Simulation summary

Compound	Space group	System	Method	Remark	Result
gas-phase dissociative electron attachment e⁻ + As(NMe2)3 → As(NMe2)2 + NMe2⁻	-	-	r²SCAN-D4//ωB97X-D3(BJ)	not checked against measurements	thermochemical threshold at 0 K 1.75 eV
α-aluminium oxide	-	Mg–H complex (Mg$_\text{Al}$–H$_\text{i}$), charge +1, spin 1/2, about C1 symmetry, nucleus: Al with 6 O at 1.84 to 2.05 Å, 1.99 Å from the atom with the most spin	HSE06	this charge is never the stable one; the isotropic part lacks core polarization	²⁷Al Fermi contact coupling A$_{iso}$ -12.8 MHz; axial part b of the aluminum-27 hyperfine interaction (A∥ = A$_{iso}$ + 2b) 0.95 MHz
amorphous InGaZnO$_{4}$	-	Zn atom (bonded to 5 O; to 4 O without the defect; 3.16 Å from the defect) at interstitial H (charge -1; as a hydroxyl; nearest metals Ga at 2.2 Å, Ga at 2.5 Å, Ga at 2.7 Å, Zn at 2.8 Å and In at 3.0 Å)	r2SCAN	such values missed their lab check; a learned potential made the glass; metals trap two of the electrons, and in HSE06 such forms are almost never as stable as charge +1; includes a lasting rearrangement of the glass	⁶⁷Zn NQCC (C_Q) 16.3 MHz; asymmetry parameter of the nuclear quadrupole interaction 0.72
β-Si3N4(0001) with 6.0 OH and 6.0 NH per nm², carrying the product of O-H* + MoOF4 → O-MoOF3* + HF	-	reaction MoOF3* + H2 → MoHF3(OH)*, 1.50 nm² cell, gas at 10 Pa	transition-state theory on HSE06-D3(BJ)//r²SCAN+rVV10	not checked against measurements; the precursor's own reaction is doubtful; the product can fall back, so it assumes a further step that takes 1 s; the slab has a lower form; with estimated vibrations	log10 of the net rate per site in s⁻¹ at 150 °C, ignoring competing reactions -25.9; log10 of the net rate per site in s⁻¹ at 250 °C, ignoring competing reactions -23.1; log10 of the net rate per site in s⁻¹ at 350 °C, ignoring competing reactions -21.3; log10 of the net rate per site in s⁻¹ at 450 °C, ignoring competing reactions -20.0
monoclinic (P21/c) HfO2 with Sn on 6.25% of the cation sites	-	clamped to the polar phase's (111) plane at -2% biaxial strain, in its own lowest orientation, one quasi-random Hf30Sn2O64 cell	r2SCAN	not checked against measurements; the monoclinic phase is strongly distorted	mean static relative permittivity at constant strain 20.1; static relative permittivity perpendicular to the film, strain fixed, long axis ~55° and twofold axis ~55° from the normal, normal in its acute angle 19.3; average high-frequency dielectric constant ε$_{∞}$ 4.52; smallest principal component of the clamped static dielectric tensor 14.3; middle eigenvalue of the static dielectric tensor at fixed strain 19.8; highest principal component of the static clamped-strain permittivity 26.2
bare W(110)	-	O atom (in C6H15O3Si; bonded to C and Si, and to W of the surface; one of 2 alike) of reacted Si(OEt)4 (split into C6H15O3Si (on W) and C2H5O (on W)), coverage 0.88 per nm²	RPBE ΔSCF on r²SCAN+rVV10 geometries	not checked against measurements; other products may be lower	core-level O 1s binding-energy shift (relative to O bonded to C and Si in gaseous Si(OEt)4, after adding the adsorbate-free surface's work function) -0.55 eV
monoclinic (P21/c) Hf0.5Zr0.5O2 with Ti on 6.25% of the cation sites	-	stress-free, one quasi-random Hf15Zr15Ti2O64 cell	r²SCAN+rVV10	-	calculated density 7.810 g/cm^3; effective frequency of the polar lattice vibrations 341 cm^-1
clean (111) surface of copper	-	surface Cu atom (bonded to 9 Cu, and to O of the adsorbate; 0.1 Å above the adsorbate-free surface's top heavy atom; one of 6 alike) beside reacted O3 (split into O2 (on Cu) and O (on Cu)), coverage 1.14 per nm²	r²SCAN on r²SCAN+rVV10 geometries	other products may be lower	Cu Bader charge (ground state) 0.21 e; Bader charge on Cu in the core-hole state, including the charge of the hole 0.70 e; initial-state Cu 2p3/2 CLS range over like atoms (max − min) 0.33 eV
SiH$_{2}$N(C(CH$_{3}$)(NCH$_{3}$))(CH$_{3}$)* → Me-amd* + SiH$_{2}$* on the Ni(111) surface	-	Me-amd: N,N'-dimethylacetamidinate	RPBE//rev-vdW-DF2	-	E$_{a}$ from the adsorbed reactant 0.33 eV
W(OH)⁻ + O dissociation channel of electron attachment to an isolated WO(OH) molecule	-	-	B2GP-PLYP-D3(BJ)//ωB97X-D3(BJ)	not checked against measurements	thermochemical threshold at 0 K 7.03 eV
surface reaction TiBr$_{4}$_ads → TiBr$_{3}$_ads + Br_ads on C54-type TiSi$_{2}$(131) terminated by both Si and Ti atoms (axis convention a < b < c)	-	-	r²SCAN+rVV10//rev-vdW-DF2	the same calculation in rev-vdW-DF2 missed its lab check; it probably has a faster way to split	E$_{a}$ from the adsorbed reactant 0.33 eV; E$_{TS}$ relative to the gas-phase reactant -3.44 eV
O-adsorbed Rh(100) (θ = 3.5 O/nm², initially adsorbate-free surface)	-	reaction 1/2 O2(g) → O(surface), 1.15 nm² cell	RPBE//r²SCAN+rVV10	r2SCAN+rVV10 missed its lab check	coverage-averaged reaction energy, 0 → this coverage -1.70 eV; mean reaction energy between 0.9 nm⁻² and this coverage -1.70 eV
amorphous SiO$_{2}$ surface bearing 4.1 OH groups per nm²	-	reaction O-H* + O-Si(nPr)Cl2* → (O)2Si(nPr)Cl* + HCl (later ligand exchange; following O-H* + Si(nPr)Cl3 → O-Si(nPr)Cl2* + HCl; the grafted Si is bonded to one O of the surface), 1.45 nm² cell	r²SCAN+rVV10	this method missed its lab check on barriers; a higher saddle may lie on the way; one patch of a glass that a learned potential made	barrier height 1.33 eV; energy barrier of the reverse surface reaction, from adsorbed products 1.06 eV
surface decomposition of SiBr$_{2}$Cl$_{2}$* to SiBr$_{2}$Cl* + Cl* on the Si termination of Mo$_{5}$Si$_{3}$(110)	-	-	RPBE//rev-vdW-DF2	not checked against measurements	energy change of the surface reaction, each species adsorbed on its own -0.97 eV
a-InGaZnO (In:Ga:Zn = 4:1:1)	-	Zn atom (bonded to 5 O at 1.93 to 2.31 Å), defect-free, quenched sample 1	LAK on r²SCAN geometries	such values missed their lab check; a learned potential made the glass	⁶⁷Zn NQCC (C_Q) -20.7 MHz
clean Si(001)-2×1	-	reaction C2H4(g) → C2H4* (addition to dangling bonds; one C atom bonds to each site) at neighbouring atoms of two dimers in one row (bare Ge and bare Ge), 2.36 nm² cell	transition-state theory on rev-vdW-DF2//r²SCAN+rVV10	r2SCAN+rVV10 missed its lab check on barriers; a state with two lone dangling bonds may have a lower, spin-polarized form	lg(k/s⁻¹), adsorbed state → TS, at 800 °C 11.5; lg(k/s⁻¹), adsorbed state → TS, at 1000 °C 11.6
hafnium zirconate	Pc	C–Si complex (C$_\text{O}$–Si$_\text{Hf}$), an ordered alloy, in its lowest form at each charge	DD-r²SCAN	its two charges lie on unlike sites or axes; not checked against measurements	E(+2/+1) - E$_{VBM}$ 3.63 eV; d(E$_{T}$ − E$_{V}$)/dp, +2/+1 level 39 meV/GPa; pressure coefficient of E$_{C}$ − ε(+2/+1) -26 meV/GPa
gas-phase dissociation C2F5CH=CH2⁺ → CF3CFCHCH2 + F⁺	-	parent molecule: 3,3,4,4,4-pentafluoro-1-butene	ωB97M-V//ωB97X-D3(BJ)	not checked against measurements	D(0 K) 11.04 eV
amorphous WO$_{3}$ surface bearing 4.1 OH groups per square nanometer, a model of the native oxide on W metal	-	reaction O-H* + MoO2Cl2 → O-MoO2Cl* + HCl at a full inhibitor layer of ethanol (bound by EtOH + OH* → C2H5O* + H2O; 3.4 per nm²), less one molecule per cell,, 1.46 nm² cell, gas at 10 Pa	transition-state theory on optB88-vdW//r²SCAN+rVV10	not checked against measurements; one patch of a glass that a learned potential made; with estimated vibrations	log10 k$_{des}$ (k$_{des}$ in s⁻¹) for the gaseous product at 400 °C 12.7
initially bare amorphous HfO2, after adsorbing 7.5 HCl per nm²	-	removal of one surface atom as H2O(g), 1.20 nm² cell	RPBE//r²SCAN+rVV10	not checked against measurements; a rebuilt layer, which a real surface needn't reach; an upper bound; one patch of a glass that a learned potential made	removal energy of the most easily removed site found, with surface species providing any ligands 0.23 eV
a-InGaZnO (In:Ga:Zn = 4:2:3)	-	Ga atom (bonded to 4 O; 3.48 Å from the defect) at interstitial H (charge +1; as a hydroxyl; nearest metals In at 2.7 Å, Ga at 2.7 Å, In at 2.8 Å, In at 2.8 Å and Ga at 3.2 Å)	HSE06 on r²SCAN geometries	such values missed their lab check; a learned potential made the glass	C_Q(⁷¹Ga) 15.1 MHz
Ga on N's site in free-standing monolayer h-BN	-	-	rev-vdW-DF2	the conduction band edge is a weakly bound state; such values missed their lab check	E$_{CBM}$ - E(+1/0) 3.49 eV; E$_{CBM}$ - E(0/−1) 0.56 eV
decomposition of surface-bound CH$_{3}$CH$_{2}$CH$_{2}$ to CH$_{3}$CHCH$_{2}$* and H* on Ru/Si-terminated CsCl-type RuSi (110)	-	-	RPBE//rev-vdW-DF2	not checked against measurements	energy change of the surface reaction, each species adsorbed on its own 0.07 eV
Y-doped zinc-blende GaN (50% of cations replaced)	-	stress-free, one quasi-random Ga24Y24N48 cell	LDA	not checked against measurements	a lattice parameter 4.814 Å
isolated neutral Rb–Xe atom pair	-	lowest electronic state found, spin-unrestricted	scalar-relativistic r²SCAN	-	mean-square total spin ⟨S²⟩ at a distance of 0.7 Å 0.75; mean-square total spin ⟨S²⟩ at a distance of 0.8 Å 0.75; mean-square total spin ⟨S²⟩ at a distance of 0.9 Å 0.75; mean-square total spin ⟨S²⟩ at a distance of 1 Å 0.75; mean-square total spin ⟨S²⟩ at a distance of 1.1 Å 3.76; mean-square total spin ⟨S²⟩ at a distance of 1.2 Å 3.76
zero-bias MIM junction of FE Hf$_{0.5}$Zr$_{0.5}$O$_{2}$(001) (Pca2_1) with W(110) on both sides	-	8 cation planes thick, ordered alloy, bcc W strained to fit the film, abrupt single-domain model, polarization counted from cubic fluorite, with 1/2 O added for each outermost cation at its top interface, polarized away from the top interface	LDA on r²SCAN+rVV10 geometries	the same calculation in HSE06 missed its lab check	φ$_{Bn}$ at the interface where P points from the electrode into the film 1.38 eV; φ$_{Bn}$ at the interface where P points from the film into the electrode 1.55 eV; hole Schottky barrier height with polarization pointing away from the interface 2.61 eV; depth of the valence-band maximum below the electrode Fermi level (P toward the interface) 2.44 eV
wurtzite gallium(III) nitride	-	W interstitial (W$_\text{i}$), charge +3, spin 1/2, about Cs symmetry, nucleus: Ga with 4 N at 1.91 to 2.02 Å, 2.91 Å from the atom with the most spin	PBEsol on HSE06 geometries	-	C$_{Q}$(⁶⁹Ga) 24.6 MHz; Voronoi atomic spin population ρ 0.006 electrons
substitutional P on the Si site at the Si-terminated CoSi$_{2}$(111)/Ta-terminated WC-type TaN(0001) coincidence interface	-	substituting for Si 1.2 Å from the interface plane, one solute atom per 0.86 nm², matched at 7:12 surface cells, rotated by 10.9°, TaN strained by -2.2% and -2.2%	r2SCAN	not checked against measurements; an idealized interface, with no sites tried inside the TaN	energy change on moving the solute from a substitutional site in bulk CoSi$_{2}$ to the segregation site -0.58 eV
non-polar orthorhombic (Pbcn) HfO2 with Al on 12.5% of the cation sites and compensating vacancies on 3.12% of the O sites, with the dopants clustered on neighbouring sites	-	stress-free, Hf28Al4O62 cell	r²SCAN+rVV10	-	average Bader charge per Al atom 2.58 e; average Bader charge per Hf atom 2.73 e; average Bader charge per O atom -1.40 e
gas-phase reaction Si(OMe)3(OSiMe3) → Si(OMe)3 + OSiMe3	-	-	r²SCAN-D4//PBE0-D3(BJ)	not checked against measurements	bond dissociation enthalpy at 298 K 565.2 kJ mol⁻¹
CH$_{2}$C(CH)CH on Si-terminated h-MoSi$_{2}$(10$\bar{1}$1)	-	-	rev-vdW-DF2	-	nearest surface Si distance from adsorbate C 1.87 Å; nearest surface Mo distance from adsorbate C 2.34 Å; longest C-H bond length in the adsorbate 1.10 Å; longest intra-adsorbate C-C bond length 1.52 Å
anatase-phase TiO$_{2}$ with 1 Ti replaced by La and 1 O replaced by F in a cell of 16 formula units	-	lowest arrangement found, stress-free, space group Pm, the ideal anatase cell's axes a ≤ b	r²SCAN+rVV10	not checked against measurements; the cell is polar, so this may be a frozen ferroelectric's response; includes local shifts around the defects	ionic polarisation using formal charges 2.9 μC/cm²